Computed values

## TaTiN2 (space group P-62m, hexagonal)
GGA-PBEsol results
room-temperature resistivity: 24.3 μΩ-cm